Simulation summary

SrAuP (#187) / r2SCAN meta-GGA / ΔHf: -1.03 eV per atom
FeAsS4 (C2/m) / rev-vdW-DF2 (remark: not the ground state; doubtful: it includes the strain energy of another functional's geometry) / ΔHf: -0.34 eV per atom
Mg₃NbSbO₈ (#160) / SevenNet-l3i5 (machine-learned potential) / ΔHf: -2.25 eV per atom
TaW₅ (#65) / optB88-vdW (remark: doubtful: it includes the strain energy of another functional's geometry) / ΔHf: -0.07 eV per atom
Sc2Se (P4/nmm) / r2SCAN meta-GGA / ΔHf: -1.21 eV per atom
Ga₂Al₂N₃As (#35) / vdW-DF-cx (remark: doubtful: it includes the strain energy of another functional's geometry) / ΔHf: -0.68 eV per atom
Hf₄N₄SO (#65) / HSE06 hybrid DFT (remark: doubtful: it includes the strain energy of another functional's geometry) / ΔHf: -1.93 eV per atom
Cu₁₀InSn (#12) / PET-OMat-S (machine-learned potential) / ΔHf: 0.03 eV per atom